Simulation summary

Compound & Symmetry & Method & Result \\
\hline
ZnLiPS$_4$ & #82 & r²SCAN & shear modulus G 17 GPa; elastic modulus 43 GPa \\
Zn$_4$Cu$_2$Sr$_9$O$_{14}$ & #12 & r²SCAN & ΔH$_f$ -2.38 eV/atom \\
YZr26O54 & Fm-3m & r²SCAN & net spin moment 0.00 μB per atom \\
calcite-type VBO$_3$ & - & r2SCAN+U+rVV10 & ΔH$_f$ -2.64 eV/atom \\